Simulation summary

Task: estimate the r2SCAN+U result for Pu2BrCl4 in R-3m.
Answer: Pu spin moment magnitude (with SOC) 5.04 μ_B and total spin magnetization with SOC 10.71 μB per formula unit

Task: estimate the r2SCAN result for SrAgIn₂ in Cmcm.
Answer: average Bader volume per Sr atom 20.3 Å^3, average Bader volume per Ag atom 25.6 Å^3 and average Bader volume per In atom 29.1 Å^3